Computed values

PBEsol+U+SOC gives GdNiO3 (R-3c) a density of states within about 0.4 eV of the Fermi energy of 0.341 states/eV per atom, a maximum local spin moment of 6.815 μ_B and a maximum absolute m<sub>orb</sub> over all atomic sites of 0.023 μ_B.
r2SCAN+rVV10 predicts that Ge<sub>2</sub>As<sub>2</sub>Te<sub>5</sub> (P-3m1) has a cell parameter a of 4.109 Å and a c lattice constant of 16.87 Å. Measurements on Ge2As2Te5 (P-3m1) find a = 4.084, c = 17.01 Å (trigonal).
HISS predicts that a (101) slab of IrAuSn<sub>4</sub> (P4/mmm) (7.5 Å slab) has a density of states within about 0.2 eV of the Fermi energy of 0.312 states/eV per atom.
PET-OMat-S (machine-learned potential) predicts that an aluminum-on-boron substitution (Al<sub>B</sub>) (site 1 of 3) in NbW<sub>2</sub>MoB<sub>4</sub> (Amm2) (sublattice concentration 1/12) has a ΔE<sub>sub</sub> of 2.70 eV.
BEEF-vdW gives a neutral Y vacancy in YCu6O8 (Fm-3m) (60-atom cell, from the pure elements) (remark: doubtful: it includes the strain energy of another functional's geometry) an E<sub>f</sub> of 11.05 eV.
LDA predicts that a neutral iridium vacancy (V<sub>Ir</sub>) in FeIrO<sub>4</sub> (I4<sub>1</sub>md) (pure-element reservoirs, 24-atom supercell) (remark: doubtful: it includes the strain energy of another functional's geometry) has an E<sub>f</sub> of 5.11 eV.
LDA (VWN) predicts that CaBi2O4 (R-3m) has a computed smallest direct gap of 2.549 eV.
GGA-PBEsol predicts that Tl<sub>2</sub>VClF<sub>5</sub> (I4mm) has a net magnetization of 0.11 μB per atom.
HSE06+D3 gives WMo2S4Te2 (Cm) an average layer spacing d<sub>avg</sub> of 6.675 Å.
TASK gives a (110) slab of RuCo<sub>2</sub>Al (Fm-3m) (8.2 Å slab) a density of states within about 0.2 eV of the Fermi energy of 0.599 states/eV per atom, a DOS spin polarization near E<sub>F</sub> of -35.35 % and a maximum local spin moment of 1.757 μ_B.
r2SCAN+D3(BJ) predicts that TaSnS<sub>4</sub> (P2<sub>1</sub>/m) has a formation energy from the elements of -0.91 eV per atom.
r²SCAN gives a tungsten-on-scandium substitution (W<sub>Sc</sub>) (15-fold site) in Sc<sub>2</sub>CuGe<sub>2</sub> (C2/m) (sublattice concentration 1/12) a cell parameter a of 9.917 Å, a b of 4.037 Å, a c lattice constant of 9.601 Å, an average bond length at the dopant site (15 nearest neighbors) of 3.120 Å and a per-atom volume change ΔV/V<sub>0</sub> of -2.300 %.
GGA-PBEsol predicts that a (010) slab of LuH<sub>2</sub>O<sub>2</sub>Cl (P2<sub>1</sub>/m) (5.2 Å slab) has an electron affinity (EA) of 2.82 eV.
RS-DDH predicts that K<sub>2</sub>ZrF<sub>6</sub> (C2/c) has a computed largest gap near E<sub>F</sub> of 10.87 eV and a computed E<sub>LUMO</sub> − E<sub>HOMO</sub> of 10.87 eV.
GGA-PBEsol predicts that Sb<sub>3</sub>Te<sub>2</sub>Se<sub>2</sub> (C2/m) has an atomic volume of 29.9 Å³ per atom.
GGA-PBEsol predicts that post-perovskite CaRuO<sub>3</sub> has a 589 nm reflectivity of 17.34 %, a real refractive index (589 nm) of 2.426, a k at 589 nm of 0.044, a real refractive index (193 nm) of 2.054 and a k at 193 nm of 1.281.
GGA-PBEsol predicts that HfZrTiNi (I4/mmm) has a formation energy from the elements of -0.20 eV per atom.
GGA-PBEsol predicts that W substituting for Ta in Ti3Ta2NbRu6 (P-3m1) (1 in 8) has a ΔE<sub>sub</sub> of 1.42 eV.
r²SCAN predicts that the (110) surface of Ni2AgAl3 (P4/mmm) (10.2 Å film) has a surface energy σ of 1.48 J/m^2.
LDA gives a (10-10) slab of La<sub>3</sub>CoAl<sub>3</sub>Sn<sub>2</sub> (P-62m) (19.2 Å slab) a density of states within about 0.2 eV of the Fermi energy of 0.650 states/eV per atom.
HSE gives a ruthenium-on-iron substitution (Ru<sub>Fe</sub>) (next to 4 B, 5 Co, 3 Fe and 3 Ni) in Fe<sub>3</sub>Co<sub>4</sub>NiB<sub>4</sub> (Cm) (sublattice concentration 1/9) (remark: doubtful: the cell isn't fully relaxed) a ΔE<sub>sub</sub> of 0.21 eV.
mBEEF gives a neutral Sr-on-Mn antisite in Sr2MnTe2F2 (P-4m2) (28-atom cell, from the pure elements) (remark: doubtful: it includes the strain energy of another functional's geometry) an E<sub>f</sub> of -0.89 eV.
GGA-PBEsol gives a (11-20) slab of A-type Ho<sub>2</sub>O<sub>3</sub> (5.4 Å slab) (remark: not the ground state) a mean nearest-neighbor separation of 2.168 Å, a geometric slab thickness excluding atomic radii of 3.837 Å and a shortest interatomic distance d<sub>min</sub> of 2.080 Å.
r²SCAN predicts that a copper-on-germanium substitution (Cu<sub>Ge</sub>) in alpha-PbO2-type GeO<sub>2</sub> (sublattice concentration 1/8) has a total spin magnetic moment of the cell of 1.024 μ_B and a maximum local spin moment of 0.675 μ_B.
r2SCAN+SOC predicts that a cadmium-on-silver substitution (Cd<sub>Ag</sub>) (site 3 of 4) in Ag<sub>4</sub>Zn<sub>8</sub>Ga (Pmm2) (with 25% cadmium) has a density of states within about 0.4 eV of the Fermi energy of 0.256 states/eV per atom.
EAM (force field) gives WCo5Pt6 (Cmmm) an atomic volume of 13.5 Å³ per atom.
HSE gives a (110) slab of Hf<sub>3</sub>Zr<sub>2</sub>CN<sub>4</sub> (I4/mmm) (6.8 Å slab) (remark: doubtful: it includes the strain energy of another functional's geometry) a surface energy σ of 1.55 J/m^2.
HSE gives Y3Sc2InN6 (C2/m) (remark: doubtful: it includes the strain energy of another functional's geometry) a formation energy from the elements of -1.51 eV per atom.
GGA-PBEsol gives ordered CdSe<sub>0.25</sub>S<sub>0.25</sub>Te<sub>0.5</sub> (Pm) an energy of mixing ΔE<sub>mix</sub> (reference states: Cd<sub>2</sub>SeTe and Cd<sub>2</sub>STe, both in space group R3m) of 0.276 meV atom⁻¹.
GGA-PBEsol predicts that a neutral manganese vacancy (V<sub>Mn</sub>) (site 2 of 2) in ordered MnFeCoGa<sub>0.5</sub>Al<sub>0.5</sub> (P-4m2) (32-atom simulation cell) (remark: doubtful) has an average outward displacement of the defect's nearest neighbors of -0.029 Å and a largest host-atom relaxation distance of 0.108 Å.
HSE predicts that a neutral Al-on-Si antisite in Mg3Al2Si3O12 (Ia-3d) (80-atom cell, from the pure elements) (remark: doubtful: it includes the strain energy of another functional's geometry) has an E<sub>f</sub> of 3.49 eV.
HSE gives Cd substituting for Al (next to 5 Al, 4 Ni, 4 Ru and 1 Ti) in TiRu2NiAl2 (P4mm) (1 in 8) a density of states within about 0.4 eV of the Fermi energy of 0.277 states/eV per atom.